| Compound | Method | Remark | Log10 of the backward rate constant in s⁻¹ (300 °C, per site at unit coverages) |
|---|---|---|---|
| the reaction Mo(CH3C(CH2)(CH3)N)((CH3)3CN)* → Mo((CH3)3CN)* + CH3C(CH2)(CH3)N* on Si-terminated tetragonal MoSi2(112) | harmonic transition-state theory on RPBE//rev-vdW-DF2 | the surface itself rearranges; a much lower path may exist; no saddle, and the path may rise further | 1.5 |
| fragmentation of adsorbed CHOH into CH and OH adspecies on Si-terminated TaSi₂(10-12) | harmonic transition-state theory on r²SCAN+rVV10//rev-vdW-DF2 | the same calculation in rev-vdW-DF2 missed its lab check on barriers | -8.7 |
| fragmentation of adsorbed Ru(PF₃)₃ into Ru(PF₃)₂ and PF₃ adspecies on Al-terminated RuAl(100) | harmonic transition-state theory on RPBE//rev-vdW-DF2 | an adsorbate has partly split; the barrier may be too low, as DFT didn't follow the whole path | -0.4 |
| the reaction CHCHC* → CHC* + CH* on Si-terminated tetragonal WSi2(112) | harmonic transition-state theory on RPBE//rev-vdW-DF2 | the surface itself rearranges; a much lower path may exist | -5.4 |